At the r²SCAN level, a substitutional manganese impurity at the aluminum site in Ta2AlC MAX phase in P63/mmc (12.5% Mn doping) shows a density of states within about 0.4 eV of the Fermi level of 0.332 states/eV per atom, a spin polarisation near the Fermi level of -1.20 %, a net spin moment of the cell of 4.102 μB and a largest spin moment on one atom of 4.020 μB. At the HISS+SOC level, MgIrZn2 in I4/mmm shows a calculated band gap of 0.00 eV. At the MACE-MPA-0 (machine-learned potential) level, the (100) surface of CaPdNiP2 in I-4m2 (4.0 Å film) shows a surface energy of 0.89 J/m². At the HSE level, a neutral scandium vacancy in orthorhombic MgSc2In in Cmcm (32-atom simulation cell) shows a density of states within about 0.4 eV of the Fermi level of 0.553 states/eV per atom. At the r²SCAN level, a (110) slab of tetragonal Ta3Mo2 in I4/mmm (4.5 Å thick) (remark: doubtful) shows a density of states within about 0.2 eV of the Fermi level of 1.003 states/eV per atom. According to OFR2, a neutral titanium vacancy in tetragonal HfTi4N4 in I4/m (36-atom simulation cell) has a density of states within about 0.4 eV of the Fermi level of 0.417 states/eV per atom. At the AM05 level, a substitutional iodine impurity at the tellurium site (next to 4 Hg) in tetragonal ordered Cd0.5Hg0.5Se0.5Te0.5 in P-4m2 (1 of 8 replaced) (remark: doubtful: it includes the strain energy of another functional's geometry) shows a substitution energy of 0.14 eV. At the GGA-PBEsol level, a (001) slab of monoclinic HfZr2Cr2N5 in C2/m (9.8 Å thick) shows a magnetic moment of 0.50 μB per atom. At the vdW-DF3-opt2 level, a neutral phosphorus vacancy (site 1 of 3) in trigonal ordered InP0.5Sb0.5 in P3m1 (relative to the pure elements, supercell of 36 atoms) (remark: doubtful: it includes the strain energy of another functional's geometry) shows a formation energy of 1.33 eV. According to PBEsol+SOC, C substituting for H (9-fold site) in PuH3 in P63/mmc (5.56% C) (remark: not the ground state) has a density of states within about 0.4 eV of the Fermi level of 1.111 states/eV per atom, a net spin moment of the cell of 24.38 μB, a largest spin moment on one atom of 4.367 μB and a largest orbital moment on one atom, in size of 2.717 μB. According to GGA-PBEsol, TaRu3Co2Al4 in Amm2 has a formation energy of -0.60 eV per atom. At the PET-OMAD-S (machine-learned potential) level, the (101) surface of BaMg2Bi2 in I4/mmm (17.6 Å film) shows a surface energy of 0.50 J/m². At the optB88-vdW level, a (100) slab of tetragonal Mg4PtCu in I422 (12.8 Å thick) (remark: doubtful) shows a density of states within about 0.2 eV of the Fermi level of 0.325 states/eV per atom. According to HSE12, orthorhombic Mg3LaY2Ag3 in Amm2 has a density of states within about 0.4 eV of the Fermi level of 0.591 states/eV per atom. According to r²SCAN, a (100) film of LaRhPdSbAs (about 9 Å thick (on the ordered crystal's own axes), with Ir for the outermost Rh) has a calculated band gap of 0.00 eV. At the GGA-PBEsol level, monoclinic CaLaAgTe3 in P21/m shows a hole mass (harmonic mean over directions) of 0.364 m_e, a shear modulus (Hill average) of 21.70 GPa, a Young's modulus (Hill average) of 55.10 GPa, a Poisson's ratio (Hill average) of 0.270 and a longitudinal speed of sound in a polycrystal of 3.347 km/s.